Computed values

- TiN [Fm-3m], open step along [11-2] on the N-ended (111) surface, unreconstructed, one layer high, from the vicinal (243) surface with terraces 8.9 Å wide, second lowest-energy edge termination in PBEsol at midway chemical potentials, whose least coordinated atom is N with 2 neighbours, stoichiometric: LDA on rescaled PBEsol geometries (remark: the same calculation in r2SCAN+rVV10 missed its lab check; may include a rearrangement that the flat terrace's cell can't make; the unreconstructed terrace may be unstable against steps) step energy per repeat unit along the edge 1029 meV, step formation energy β per unit length 201.0 meV/Å
- W [Im-3m], step along [0-11] (that of faces tilted towards (100)) on the (211) surface, unreconstructed, one layer high, from the vicinal (12 5 5) surface with terraces 15.5 Å wide: LDA on rescaled PBEsol geometries (remark: the same calculation in r2SCAN+rVV10 missed its lab check; depends on the convention for the terraces' area, here their perpendicular projection) step energy per repeat unit along the edge 670 meV, step formation energy β per unit length 150.8 meV/Å
- Co [P63/mmc], step along [0001] on the (10-10) surface, unreconstructed, terrace ending in a close pair of planes, one layer high, from the vicinal (3-1-20) surface with terraces 6.1 Å wide, lowest-energy edge termination in PBEsol, whose least coordinated atom is Co with 7 neighbours: DFT (PBEsol) (remark: the same calculation in r2SCAN+rVV10 missed its lab check) step energy per repeat unit along the edge 641 meV, step formation energy β per unit length 161.8 meV/Å
- Ir [Fm3̄m, No. 225], ledge along [11̄2] on the (110)-oriented surface, no reconstruction, monolayer-high, from the (7 5 1̄) vicinal surface with 6.6 Å wide terraces: LDA on rescaled PBEsol geometries (remark: the same calculation in r2SCAN+rVV10 missed its lab check) step energy per repeat unit along the edge 273 meV, step formation energy β per unit length 58.2 meV/Å